Simulation summary

crystal  symmetry  system  method  remark  result
RbHf2NbN4  P63mc, No. 186  -  r2SCAN  -  heat of formation -1.4 eV/atom
(112) GdWN3 surface  Pna21, No. 33  -  r2SCAN  may be polar  specific surface energy 1.6 J/m²
LiBa7Ir8F48  P1, No. 1  -  HSE06  -  calculated energy band gap 0.0 eV
NaGd2Al3Si2O12  I41/acd, No. 142  -  an estimate of Ce³⁺'s light (r2SCAN+U ΔSCF and a learned potential's force constants, scaled to measurement)  -  estimated Ce³⁺ 5d–4f photoluminescence (PL) energy 2.37 eV
TlSi18As6  P-31m  -  r2SCAN  -  incompressibility 39 GPa
Co2ZnGa4Si  P2  -  r2SCAN+rVV10  -  average volume per atom 15 A^3/atom
GeBr2  Pnma  interstitial H  r2SCAN+rVV10, against HSE06's band edges  -  donor ionization energy ΔE_D from the conduction band edge 1.05 eV; acceptor energy level E_A measured from the top of the valence band 0.87 eV; distance of the deepest charge transition level from the closer band edge 0.87 eV
CdSc2SeS3  R-3m, No. 166  -  r2SCAN+rVV10  -  average volume per atom 23 A^3/atom
MgZnBe2Se4  I-4  -  r2SCAN+rVV10  -  average volume per atom 20 A^3/atom
PtGaSn  F-43m, No. 216  -  r2SCAN  -  net spin moment 0.0 μ_B/atom
FeTi2TaO8  Pmma  -  r2SCAN+U  -  incompressibility 176 GPa
LiAg3Ta4O12  R3  neutral O vacancy  r2SCAN  -  ΔM_tot per vacancy 0.00 μB